Within rev-vdW-DF2 with HSE06 band edges, Ta_i in luzonite Ga3AlAs4 (P-43m, no. 215) (chemically ordered alloy, elemental reservoirs (Δμ_i = 0 for all species)) (remark: a lower state may be missing; not checked against measurements) is found to have a formation energy with Fermi level in mid gap of 3.96 eV and a most stable charge with Fermi level in mid gap of 1 e.
Rh on Al's site in Al8SbAs7 (F-43m) (an ordered alloy, on the 16e site with 3 As + 1 Sb neighbours at a mean 2.49 Å) was studied in r²SCAN with HSE06 band edges (remark: a charge may not be stable), where its highest stable charge equals 2 e.
An O atom (bonded to 3 Ga at 1.87 to 1.97 Å) in amorphous Ga2O3 (a-Ga2O3) (pristine, quenched model 5) was studied in HSE06 on r²SCAN geometries (remark: such values missed their lab check; a learned potential made the glass), where its quadrupole coupling C_Q of ¹⁷O equals 5.26 MHz.
The H_i–Li_Mg pair in magnesia (defect charge 0, Cs point symmetry) was studied in RPBE at r²SCAN's lattice, where its bond length H-O (at the defect) equals 0.983 Å, its distance H···O (to the nearest acceptor that the defect's H faces) equals 1.976 Å and its bond length Li-H (at the defect) equals 1.721 Å.
EtSH adsorbed on bare α-Al2O3(1-102) (coverage 0.82 per nm², intact) was studied in RPBE-D3//r²SCAN+rVV10 (remark: not checked against measurements; at best metastable, as a reacted form is lower in r2SCAN+rVV10), where its adsorption energy (negative if bound) equals -1.18 eV.
An In atom (bonded to 6 O at 2.10 to 2.32 Å) in amorphous In-Zn mixed oxide with a molar In-to-Zn ratio of 1:5 (pristine, quenched model 6) was studied in r2SCAN (remark: such values missed their lab check, which had only other elements; a learned potential made the glass), where its quadrupole coupling C_Q of ¹¹⁵In equals 177 MHz and its field-gradient asymmetry η equals 0.45.
Within RPBE on r²SCAN geometries, an Ti atom inserted into amorphous Zr41Si11N48 (atom relaxed after insertion at the largest voids, unweighted mean over sites) (remark: the same calculation in r2SCAN missed its lab check; a learned potential made the glass; the electronic state varies in some hops; an estimate, as the glass settled further at some sites; single hops understate the barrier to diffusion) is found to have a solution energy at the easiest hop's saddle (against bulk Ti) of 0.69 eV.
Within TASK, O_i near the a-HfO2/a-InGaZnO4 interface (1.1 Å into the amorphous HfO2 from interface 2, bonded to 1 Hf + 1 O + 1 Zn at charge +2, bonded to 3 Hf at charge -2) (remark: one site in one model; its depth differs with its charge; the same calculation in HSE06 missed its lab check) is found to have an effective correlation energy U (charge +1) of -0.67 eV and an effective correlation energy U (charge 0) of 2.00 eV.
Within PBEsol at r²SCAN's lattice, the F_i–Zn_Ga pair in gallium(III) nitride (charge -1, Cs symmetry, local vibrational mode: the 2nd highest of 6, mostly of atoms other than the defect's F) (remark: may lie within the host's longitudinal optical band) is found to have a harmonic wavenumber of 731 cm-1.
Within RPBE//r²SCAN+rVV10, the etch step (*N)2SiF2 + PF3(g) → (*N)SiF3 + *N(PF2) (PF3 breaking the Si-N back bond; once the site has reacted with 1 HF; the site also has a dative bond to *NH2) on (0001)-oriented β-Si3N4 covered by NH2 and NH species at respective areal densities of 6.0 and 6.0 per nm² (A_cell = 1.50 nm²) (remark: not checked against measurements; other bonds change too) is found to have a reaction energy (from the separated reactants to the product) of 2.55 eV and a reaction energy (from the separated reactants to the product, at the best site found) of 1.89 eV.
Within r²SCAN+rVV10, polar orthorhombic HfO2 (S.G. 29, Pca21), 3.12% O site vacancies, uncompensated ((001) film, in-plane strain +2% (biaxial), Hf32O62 cell, uniform P → −P via Pbcm, O ions crossing cation planes) is found to have a volume per cation site (at the transition state) of 32.40 Å³ and a calculated band gap (at the transition state) of 1.89 eV.
Within PBEsol ΔSCF on r²SCAN+rVV10 geometries, a surface C atom (bonded to 3 C, and to C of the adsorbate; 0.1 Å above the adsorbate-free surface's top heavy atom) beside intact adsorbed acetic acid on bare diamond(100), with symmetric dimers (2×1) (coverage 0.99 per nm²) (remark: a lower magnetic state wasn't used; at best metastable, as a reacted form is lower) is found to have a core-level C 1s binding energy (from the vacuum level of the adsorbate-free surface, calibrated to one measured line) of 290.48 eV and a core-level C 1s binding-energy shift (relative to the substrate's own line) of -0.59 eV.
An N atom (bonded to N) of gaseous nitrous oxide (N2O) (isolated gas-phase molecule) was studied in all-electron r²SCAN ΔSCF on r²SCAN+rVV10 geometries, where its core-level N 1s binding-energy shift (relative to N bonded to 3 H in gaseous NH3) equals 2.99 eV.
Within r²SCAN on r²SCAN+rVV10 geometries, a C atom (bonded to 2 F and C) of intact adsorbed hexafluorobutadiene on bare AlN(10-10) (coverage 1.08 per nm²) (remark: at best metastable, as a reacted form is lower; less sure, as electrons probably drifted into a level that the hole pulls down) is found to have a Bader charge of C (with the core hole, counting its charge) of 0.30 e and an adsorbate's gain of Bader electrons with the core hole (which overstates the charge transfer) of 0.31.
Within PBEsol on HSE06 geometries, N on O's site next to Ta on Hf's site in HfO2 (Pca21) (charge +1, spin 1/2, on the O site with 3 Hf at a mean 2.10 Å, about C1 symmetry, nucleus: Ta with 1 N at 2.00 Å and 6 O at 2.02 to 2.15 Å, part of the defect, 2.0 Å from the atom with the most spin) (remark: transition-metal guests' couplings missed their lab check; the electron may be partly the host's own; the isotropic part lacks core polarization) is found to have an axial ¹⁸¹Ta hyperfine coupling b (A∥ = a + 2b) of 2.12 MHz.
GaMe3 adsorbed on fluorinated bixbyite Y2O3(111), with 9.3 F per nm² (molecular adsorption, coverage 0.52 nm⁻²) was studied in r²SCAN+rVV10 (remark: one of several forms of this termination), where its deformation energy of the surface equals 0.20 eV, its deformation energy of the adsorbate equals 0.41 eV, its interaction energy of the deformed adsorbate and surface equals -2.11 eV and its nonlocal dispersion term of the adsorption energy equals -0.38 eV.
Within r²SCAN+rVV10, a vacuum-separated ZrO2 (-111) slab containing 6 cation layers and constructed from the monoclinic structure (space group P21/c) (with 2 H2O taken up on each face, doped with 2 N for O and 1 O vacancy per 44 Å² cell, dopants in the middle layers) (remark: not checked against measurements) is found to have a mean number of cations bound to N of 4, a mean bond length of N of 2.140 Å, a mean Bader charge of N of -1.69 e, a shortest distance from O vacancy to N of 2.24 Å, a shortest distance from N to N of 3.71 Å and a mean change in the bond vectors far from the dopants of 0.03 Å.
Within harmonic transition-state theory on optB88-vdW//rev-vdW-DF2, the reaction Si2Cl6* → 2 SiCl3* on Si-terminated C54-TiSi2(111) precovered with 3.7 CH3CH(CH3)O per nm² (1.36 nm² cell) (remark: the same calculation in rev-vdW-DF2 missed its lab check on clean surfaces' barriers; the barrier may be too high, as the path starts above the reactants' lowest state; the surface itself rearranges; the layer rearranges into a higher form than its reference, and a lower one may exist; only an estimate, as no saddle converged; may be too fast, as any rise to the separated fragments isn't counted) is found to have a log10 of the reaction probability per collision from the gas (300 °C, if the layer doesn't block it) of -13.2.
Within r²SCAN ΔSCF on r²SCAN+rVV10 geometries, a surface Al atom (bonded to 9 Al, and to Al of the adsorbate; level with the adsorbate-free surface's top heavy atom; one of 3 alike) beside the adsorbed product of the step AlMe2* → AlMe* + Me* (earlier: AlMe3 monomer dissociates at its bond to Me) on bare Al(111) (coverage 0.91 per nm²) (remark: its lab check passed, but had no case like this; the product may have lower forms) is found to have a core-level Al 2p3/2 binding energy (from the Fermi level, calibrated to one measured line) of 72.42 eV, a core-level Al 2p3/2 binding-energy shift (relative to the substrate's own line) of -0.23 eV, an initial-state part of the Al 2p3/2 shift (relative to the substrate's own line) of -0.22 eV and a final-state (screening) part of the Al 2p3/2 shift (relative to the substrate's own line) of -0.01 eV.
Within RPBE//rev-vdW-DF2, the reaction Co(CO)(NO)* → Co(NO)* + CO* on the Al/Co termination of CoAl(110) precovered by O at 11.0 per nm² (slab cell with a surface area of 0.91 nm²) (remark: the surface itself rearranges; the program warned about an electronic state; it binds differently on the clean surface) is found to have an energy of the transition state less that on the clean surface, both relative to the gas of 1.34 eV.
gaseous AsH(NEtMe)2 (name: bis(ethylmethylamino)arsine) was studied in r²SCAN-D4//ωB97X-D3(BJ) (remark: not checked against measurements; the ion is at best metastable), where its adiabatic electron affinity equals -0.23 eV and its anion vertical detachment energy equals 0.95 eV.
Dissolved Ag in RhAl (Pm-3m) (rich limits set by the pure elements or spontaneous vacancies, ignoring other compounds) was studied in r2SCAN (remark: this method missed its lab check), where its equilibrium activation energy of diffusion by Al vacancies, from its most stable site (Rh-rich) equals 2.70 eV and its equilibrium activation energy of diffusion by Al vacancies, from its most stable site (Al-rich) equals 5.56 eV.
Within rev-vdW-DF2, the band of the O-H stretch of weakly hydrogen-bonded OH bonded to Si (one mode per cell) at the reacting site after the step O-H* + SiMe3(NC4H8) → O-SiMe2(NC4H8)* + CH4 on alpha-cristobalite SiO2 (101) surface carrying 4.9 × 10¹⁴ single silanols/cm² (1.6 nm² per periodic cell) (remark: the product may have lower forms) is found to have a mean length of the stretching bonds of 0.979 Å.
Within optB88-vdW//rev-vdW-DF2, atomic Cl adsorbed on Ni-terminated δ-Ni2Si(100) (axes b < a < c) precovered with 22.9 Ni per nm² (slab cell with a surface area of 1.05 nm²) (remark: the same calculation in rev-vdW-DF2 missed its lab check on clean surfaces) is found to have an adsorption energy (negative if bound) of -3.79 eV and a change in adsorption energy from the clean surface (positive if weaker) of -0.28 eV.